* KNaMg₂Bi₂ (P4mm, no. 99): evGW@r²SCAN computed band gap Eg 1.0 eV
* Ag₂GeS₂Te (010) (Imm2, no. 44), 5.9 Å thick: PBEsol+D3(BJ) computed band gap Eg 0.3 eV
* CsIBr₂ (101̄0) (R3̄m, no. 166), 3.7 Å thick: r²SCAN+D4+SOC (remark: doubtful: a label or description may not fit the structure that was computed) computed band gap Eg 2.8 eV
* HgS (100) (Pmn2₁, no. 31), 15.3 Å thick: HSEsol computed band gap Eg 1.6 eV; vs experimental value: bulk HgS (red HgS, P3121): band gap 2.1 eV
* SiSn (100) (Pnnm, no. 58), H-terminated 12.0 Å slab: DFT-HSE06 computed band gap Eg 1.7 eV
* Sc₄AuGa₃ (110) (P4/mmm, no. 123), 11.8 Å thick: DFT-HSE06 computed band gap Eg 0.0 eV
* Hf₃Co₂CuAu₂ (Ama2, no. 40): DFT-HSE06 computed band gap Eg 0.0 eV
* Ba₄Sr₂AlGaO₂ (I4/mmm, no. 139): DFT-HSE06 computed band gap Eg 0.0 eV
* Cs2SnCl3Br (I4mm), (100) surface, 5.5 Å film: HISS+SOC computed band gap Eg 4.0 eV
* Co₂Ni₂GeSi₃ (110) (Fmm2, no. 42), 11.0 Å thick: DFT-PBEsol computed band gap Eg 0.0 eV
* RhNi2Al3 (P4/mmm), (110) surface, 12.3 Å film: DFT-PBEsol computed band gap Eg 0.0 eV
* Pd₂P (111) (Fm3̄m, no. 225), 16.3 Å thick: DFT-r2SCAN computed band gap Eg 0.0 eV
* Sc₂ZrIn, (100) slab, approximately 13 Å in thickness, {110}-oriented in the parent tetragonal frame, titanium in place of the outermost scandium: DFT-HSE06 computed band gap Eg 0.0 eV
* Pt2NiPdS8 (P-1): HSE06+D3(BJ) computed band gap Eg 0.0 eV
* Sc₂TaBC (C2, no. 5): MS-B86bl computed band gap Eg 0.0 eV
* Nb₅W₂ (100) (I4/mmm, no. 139), 8.0 Å thick: optPBE-vdW computed band gap Eg 0.0 eV